Simulation summary

LiAg2GaAl2O6 (space group R-3m, #166), (01-15)-oriented surface
functional: DFT-r2SCAN
surface energy γ: 1.0 J m⁻²